Simulation summary

## SnGe₆Pb (Pm, No. 6), +2% biaxial strain in the (100) plane
GFN1-xTB (tight binding) results
strain energy per atom: 6.363 meV per atom
direction-averaged in-plane stress σip (positive for tension): 1.871 GPa

## SnSi₃Ge₄ (Amm2, No. 38), +2.4% biaxial strain in the (010) plane, other dimensions held
DFT (PBE) results
strain energy per atom: 12.84 meV per atom
direction-averaged in-plane stress σip (positive for tension): 3.450 GPa

## HgZnSSe (P3m1, No. 156), +1.6% biaxial strain in the (0001) plane, other dimensions held
DFT (LDA) results
strain energy per atom: 5.061 meV per atom
direction-averaged in-plane stress σip (positive for tension): 2.118 GPa

## In3GaAlSb5 (Cm), +3% biaxial strain in the (100) plane
PET-OMat-S+D3(BJ) (machine-learned potential) results
strain energy per atom: 14.89 meV per atom
direction-averaged in-plane stress σip (positive for tension): 2.337 GPa

## HfZr₂Ti₃N₆ (C2/m, No. 12), -1.5% biaxial strain in the (001) plane
PET-OMat-S (machine-learned potential) results
strain energy per atom: 7.703 meV per atom
direction-averaged in-plane stress σip (positive for tension): -7.689 GPa

## SnSi₅ (P3m1, No. 156), +1.2% shear strain between [0001] and [11-20]
GFN1-xTB (tight binding) results
strain energy per atom: 0.321 meV per atom
shear component of the stress tensor: 0.367 GPa

## SmB₅P (P4mm, No. 99), +1.2% uniaxial strain along [001]
SevenNet-0 (machine-learned potential) results
strain energy per atom: 0.135 meV per atom
uniaxial stress σ (positive in tension): 0.336 GPa

## Sn₅Ge₁₁ (Pm, No. 6), -0.8% biaxial strain in the (001) plane
DFT (PBEsol) results
strain energy per atom: 1.529 meV per atom
direction-averaged in-plane stress σip (positive for tension): -1.015 GPa

## W₃Ge₂Si₄ (Fmm2, No. 42), +2.4% uniaxial strain along [010], other dimensions held
SevenNet-l3i5 (machine-learned potential) results
strain energy per atom: 8.967 meV per atom
uniaxial stress σ (positive in tension): 8.106 GPa

## Hf₂MoMnAl₂ (Amm2, No. 38), +2% biaxial strain in the (010) plane
PET-OMat-S (machine-learned potential) results
strain energy per atom: 9.843 meV per atom
direction-averaged in-plane stress σip (positive for tension): 4.631 GPa

## lithium beryllium silicate (Pc, No. 7), +1.5% uniaxial strain along [010]
DFT (PBEsol) results
strain energy per atom: 0.948 meV per atom
uniaxial stress σ (positive in tension): 2.588 GPa

## Sn₃Ge₄Se₄Te₃ (R3m, No. 160), +2.4% biaxial strain in the (0001) plane
DFT (PBEsol) results
strain energy per atom: 7.641 meV per atom
direction-averaged in-plane stress σip (positive for tension): 1.993 GPa

## GeSi₂ (Cm, No. 8), +1% uniaxial strain along [100]
GFN1-xTB (tight binding) results
strain energy per atom: 0.766 meV per atom
uniaxial stress σ (positive in tension): 1.050 GPa

## Sc₄InN₅ (C2/m, No. 12), -1% uniaxial strain along [100]
DFT (PBE) results
strain energy per atom: 1.279 meV per atom
uniaxial stress σ (positive in tension): -3.461 GPa

## Nb₂MoWS₈, two-dimensional (2D) nanosheet, +1% biaxial strain in its plane
PET-OMat-S (machine-learned potential) results
strain energy per atom: 2.776 meV per atom
mean in-plane 2D stress (positive = tensile): 1.404 N/m

## RuGe (Pm3̄m, No. 221), +2.4% uniaxial strain along [001]
DFT (LDA) results
strain energy per atom: 8.611 meV per atom
uniaxial stress σ (positive in tension): 8.709 GPa

## Al₂NP (P3m1, No. 156), -2% biaxial strain in the (0001) plane
AM05 results
strain energy per atom: 8.114 meV per atom
direction-averaged in-plane stress σip (positive for tension): -4.466 GPa

## Ga₅AlN₆ (P3m1, No. 156), +2.4% biaxial strain in the (0001) plane, other dimensions held
PET-OMAD-S (machine-learned potential) results
strain energy per atom: 17.79 meV per atom
direction-averaged in-plane stress σip (positive for tension): 9.923 GPa

## ZrWMo₂N₄ (P3̄m1, No. 164), +2.4% biaxial strain in the (0001) plane, other dimensions held
PET-OMat-S (machine-learned potential) results
strain energy per atom: 23.45 meV per atom
direction-averaged in-plane stress σip (positive for tension): 13.80 GPa

## HgZnSeTe (P3m1, No. 156), +3% biaxial strain in the (11-20) plane
DFT (r2SCAN) results
strain energy per atom: 12.81 meV per atom
direction-averaged in-plane stress σip (positive for tension): 2.497 GPa

## zirconium titanate (I4̄m2, No. 119), +2.4% uniaxial strain along [110]
PET-OMAD-S (machine-learned potential) results
strain energy per atom: 2.944 meV per atom
uniaxial stress σ (positive in tension): 3.127 GPa

## InGaN2 (P3m1), +2.4% uniaxial strain along [0001]
PBE+D3 results
strain energy per atom: 5.817 meV per atom
uniaxial stress σ (positive in tension): 5.640 GPa

## chromium mononitride (I4/mmm, No. 139), +2.4% biaxial strain in the (100) plane
MACE-MPA-0 (machine-learned potential) results
strain energy per atom: 4.776 meV per atom
direction-averaged in-plane stress σip (positive for tension): 3.658 GPa

## orthorhombic zinc silicon nitride (Pna2₁, No. 33), -1.5% uniaxial strain along [100]
DFT (PBEsol) results
strain energy per atom: 2.323 meV per atom
uniaxial stress σ (positive in tension): -4.694 GPa